We ran r²SCAN on FeAuSi<sub>2</sub> in #13 and found that its atomic volume is 13.7 Å3/atom.
We ran r²SCAN+rVV10 on GeV2S7 in P-1 and found that its atomic volume is 18.6 Å3/atom.
When Li<sub>4</sub>Ca<sub>7</sub>LaNi<sub>4</sub>N<sub>8</sub> in #81 is calculated with r²SCAN, the ρ is 3.58 g/cm³, the E<sub>hull</sub> (compound itself excluded from the hull) is 32 meV per atom, the cohesive energy is 4.19 eV atom⁻¹ and the DOS(E<sub>F</sub>) is 0.38 per eV per atom.
When Fe4Ga2O9 in P-3c1 is calculated with r²SCAN, the net magnetic moment μ is 0.00 μB per atom.
When Sr<sub>2</sub>RuH<sub>6</sub> in #225 is calculated with r²SCAN, the ρ is 4.29 g/cm³, the E<sub>hull</sub> (compound itself excluded from the hull) is -260 meV per atom and the cohesive energy is 3.36 eV atom⁻¹. In the lab, it shows a density of 4.25 g/cm³ (fluorite-type metal lattice).
When BaCo<sub>2</sub>Ge<sub>2</sub> in #139 is calculated with r²SCAN, the ρ is 6.59 g/cm³, the cohesive energy is 4.18 eV atom⁻¹ and the DOS(E<sub>F</sub>) is 0.291 per eV per atom.
We ran r²SCAN+U on MnGeSiO<sub>6</sub> in #31 and found that its ρ is 5.30 g/cm³ and its E<sub>hull</sub> (compound itself excluded from the hull) is 71 meV per atom.
When InBi in #129 is calculated with r²SCAN, the net magnetic moment μ is 0.00 μB per atom.
We ran r²SCAN on NiZrWN<sub>4</sub> in #63 and found that its ρ is 7.34 g/cm³ and its cohesive energy is 6.00 eV atom⁻¹.
We ran r²SCAN on NiIr<sub>5</sub> in #59 (remark: the magnetic order is undecided) and found that its largest site-resolved magnetic moment is 0.30 Bohr magnetons, its saturation magnetization is 0.00 T, its magnitude of the spin polarisation P at the Fermi energy is 0.00 % and its FM stabilisation energy against the most favourable competing order is -1 meV per magnetic atom.
We ran r²SCAN+rVV10 on Al2HfS5 in I41/amd and found that its net magnetic moment μ is 0.00 μB per atom.
We ran r²SCAN on TiCr<sub>2</sub>In in #51 and found that its net magnetic moment μ is 0.00 μB per atom.
We ran r²SCAN+rVV10 on Cd<sub>3</sub>SnP<sub>2</sub>S<sub>2</sub> in #81 and found that its ρ is 4.81 g/cm³, its E<sub>hull</sub> (compound itself excluded from the hull) is 5 meV per atom and its cohesive energy is 3.06 eV atom⁻¹.
When NbCoB in #189 (compare: mixture) is calculated with LDA against the same mixture relaxed again, the formation energy with respect to competing phases (LDA) is -66 meV per atom.
When Sr2ZnSiS5 in Pbca is calculated with r²SCAN, the atomic volume is 23.7 Å3/atom.
We ran r²SCAN+U on Co2Au2O5 in C2/m and found that its net magnetic moment μ is 0.02 μB per atom.